Computed values

Within r2SCAN+D4, a (001) slab of PtHfTe4 (Pmn21) is found to have a surface formation energy of 0.13 J m⁻².
Within r2SCAN meta-GGA, a (111) slab of MoAl2 (Fddd) is found to have a surface formation energy of 1.73 J m⁻².
Within r2SCAN meta-GGA, the (20-1) surface of LaY3S6 (P21/m) is found to have a surface formation energy of 0.68 J m⁻².
A (111) slab of Hf2Al (I4/mcm) was studied in r2SCAN meta-GGA, where its surface formation energy equals 2.08 J m⁻².
A (210) slab of Hf6Co7Al16 (Fm-3m) was studied in r2SCAN meta-GGA, where its surface formation energy equals 2.20 J m⁻².
Within r2SCAN meta-GGA, a (10-10) slab of Zr2SiN (P63/mmc) is found to have a surface formation energy of 1.45 J m⁻².
A (10-14) slab of CdInAsS (R3m) was studied in r2SCAN meta-GGA, where its surface formation energy equals 0.68 J m⁻².
Within DFT (PBEsol), the (023) surface of HfTi2N4 (Cmcm) is found to have a surface formation energy of 1.71 J m⁻².
Within r2SCAN+rVV10, the (111) surface of Rb (Fm-3m) is found to have a surface formation energy of 0.11 J m⁻².
A (11-1) slab of Tb2Ir2Si (C2/c) was studied in r2SCAN meta-GGA, where its surface formation energy equals 1.34 J m⁻².
Within r2SCAN+rVV10, a (110) slab of Zr4Cd2N (Fd-3m) is found to have a surface formation energy of 1.84 J m⁻².
Within r2SCAN+rVV10, a (10-10) slab of ordered Hg0.2Cd0.8Se (P3m1) is found to have a surface formation energy of 0.40 J m⁻².
Within r2SCAN meta-GGA, a (111) slab of half-Heusler NbFeSb (no spin) (remark: may be polar) is found to have a surface formation energy of 2.06 J m⁻².
A (312) slab of Ag2InAlSe4 (I-4) was studied in r2SCAN meta-GGA (remark: perhaps lowered by a distortion), where its surface formation energy equals 0.48 J m⁻².
A (110) slab of Nb2Ir (P42/mnm) was studied in r2SCAN+rVV10, where its surface formation energy equals 3.12 J m⁻².
A (210) slab of NbSi (Pnma) was studied in r2SCAN meta-GGA, where its surface formation energy equals 1.31 J m⁻².
A (001) slab of LiCu2O2 (Pnma) was studied in r2SCAN meta-GGA, where its surface formation energy equals 0.37 J m⁻².
Within r2SCAN meta-GGA, the (010) surface of Na2CdGeS4 (Pmn21) is found to have a surface formation energy of 0.25 J m⁻².
Within r2SCAN meta-GGA, the (11-1) surface of Hg12Cd11BO24 (C2/m) (remark: perhaps lowered by a distortion) is found to have a surface formation energy of 0.18 J m⁻².
The (104) surface of TbRh2Ge2 (I4/mmm) was studied in r2SCAN meta-GGA, where its surface formation energy equals 1.38 J m⁻².
Within r2SCAN meta-GGA, a (121) slab of D0a TiCu3 is found to have a surface formation energy of 1.96 J m⁻².
A (001) slab of CdC6H9N9·3H2O (Cc) was studied in r2SCAN+rVV10, where its surface formation energy equals 0.24 J m⁻².
The (0001) surface of Ra5Nb4O15 (P-3m1) was studied in r2SCAN+rVV10, where its surface formation energy equals 0.73 J m⁻².
The (331) surface of pyrochlore Lu2Ti2O7 (Fd-3m) was studied in r2SCAN meta-GGA, where its surface formation energy equals 1.29 J m⁻².
A (001) slab of Nb3MoSe8 (Pm) was studied in rev-vdW-DF2, where its surface formation energy equals 0.22 J m⁻².
Within r2SCAN meta-GGA, a (021) slab of ordered Sc0.125Ga0.875N (Cm) is found to have a surface formation energy of 1.72 J m⁻².
The (10-11) surface of Cr4GaAlC2 (P-6m2) was studied in r2SCAN meta-GGA, where its surface formation energy equals 1.98 J m⁻².
Within r2SCAN meta-GGA, a (10-10) slab of BiAlTeO6 (P312) is found to have a surface formation energy of 1.06 J m⁻².
Within r2SCAN+rVV10, a (001) slab of Sc2NiSi (Amm2) (no spin) is found to have a surface formation energy of 1.26 J m⁻².
Within DFT (PBEsol), a (100) slab of Sc3TlB (Pm-3m) is found to have a surface formation energy of 1.25 J m⁻².
Within r2SCAN+rVV10, a (01-18) slab of HgTl2Te (R-3m) is found to have a surface formation energy of 0.39 J m⁻².
Within r2SCAN meta-GGA, a (001) slab of Mn3Fe9Rh (P1) is found to have a surface formation energy of 2.56 J m⁻².